r2SCAN predicts that Ta2O5 (space group C2/m) has an elastic tensor component C46 of 7.0 GPa.
r2SCAN+rVV10 gives Y2LaK3Se6 (space group C2/m) an electron occupation of the 3p subshell per potassium atom of 6.0, a potassium 3p band centre (filled states only, valence band top at zero) of -12.99 eV, an electron occupation of the 5d subshell per lanthanum atom of 1.8, an electron occupation of the 4f subshell per lanthanum atom of 0.2, a lanthanum 4f band centre (filled states only, valence band top at zero) of -0.81 eV and an electron occupation of the 4d subshell per yttrium atom of 1.7.